Simulation summary

Ca$_2$WO$_5$ (space group #5), Ag$_{\mathrm{Ca}}$ center, on 1 of 8 sublattice sites / DFT-r2SCAN / substitutional energy: 7.47 eV
La$_3$Cu$_4$Al$_4$ (space group #121), Co$_{\mathrm{Cu}}$ center, on 1 of 12 sublattice sites / r²SCAN+rVV10 (remark: doubtful: it includes the strain energy of another functional's geometry) / substitutional energy: 0.61 eV
In4GaP2Sb3 (space group P1), Zn substituting for In (site 1 of 4), 1 in 16 / mBEEF (remark: doubtful: it includes the strain energy of another functional's geometry) / substitutional energy: 0.44 eV
Hf4Ir3Cu (space group Pmm2), Zn substituting for Cu, 1 in 4 / DFT-PBEsol / substitutional energy: -0.02 eV
HfFe$_4$Pt (space group #216), vanadium-on-Hf substitution, on 1 of 4 sublattice sites / rVV10 (remark: doubtful: it includes the strain energy of another functional's geometry) / substitutional energy: 1.24 eV
HfNi2Si2 (space group I4/mmm), La substituting for Hf, 1 in 5 / r²SCAN+SOC (remark: doubtful: it includes the strain energy of another functional's geometry) / substitutional energy: 0.64 eV
Cu6InO8 (space group I4/mmm), P substituting for O, 1 in 16 / DFT-r2SCAN / substitutional energy: 3.34 eV
tetragonal Cu$_3$AsS$_4$, Pd$_{\mathrm{Cu}}$ center (site 1 of 2), on 1 of 15 sublattice sites / MACE-MPA-0 (machine-learned potential) / substitutional energy: 0.47 eV
Ba2Rh3PdSb4 (space group C222), Ge substituting for Sb (site 2 of 3), 1 in 12 / PET-OMAD-S (machine-learned potential) / substitutional energy: 0.20 eV
PdNi2B (space group Cmcm), C substituting for B, 1 in 6 / vdW-DF-cx (remark: doubtful: it includes the strain energy of another functional's geometry) / substitutional energy: 1.87 eV
TiCu$_2$Al (space group #225), Ru$_{\mathrm{Ti}}$ center, on 1 of 8 sublattice sites / DFT-r2SCAN / substitutional energy: 1.83 eV
Cu$_2$Al$_2$S$_3$Te (space group #5), As$_{\mathrm{Te}}$ center, on 1 of 4 sublattice sites / DFT (LDA) (remark: doubtful: it includes the strain energy of another functional's geometry) / substitutional energy: 0.80 eV
Cu3Au-type Pt$_3$In, Cu$_{\mathrm{Pt}}$ center, on 1 of 24 sublattice sites / SevenNet-l3i5 (machine-learned potential) / substitutional energy: 0.12 eV
Ba$_5$In$_2$Sn (space group #69), Si$_{\mathrm{Sn}}$ center, on 1 of 4 sublattice sites / DFT-r2SCAN / substitutional energy: 1.18 eV
Pd3S (space group Cmcm), Br substituting for S, 1 in 8 / PET-OMAD-S (machine-learned potential) / substitutional energy: 1.75 eV
NbS$_3$-I, Cd$_{\mathrm{Nb}}$ center (site 1 of 2), on 1 of 8 sublattice sites / r²SCAN+rVV10 / substitutional energy: 3.34 eV